Simulation summary

CsK2LiCl4 (Cmmm) by r²SCAN+D3(BJ) -> highest phonon frequency at q = 0 for the cell used in the calculation 218.3 cm⁻¹
Mo3WS8 (P-6m2) by r²SCAN+D3(BJ) -> cell volume per atom 17.9 Å^3/atom